{"formula": "AlH2(N(CH3)2) surface species on Mo(110)", "xc": "detailed balance with unit sticking on RPBE//rev-vdW-DF2", "remark": "the same calculation in rev-vdW-DF2 missed its lab check on binding energies", "log10(k_des/s⁻¹) at 200 °C": -2.5, "log10(k_des/s⁻¹) at 300 °C": 1.1, "log10(k_des/s⁻¹) at 400 °C": 3.5}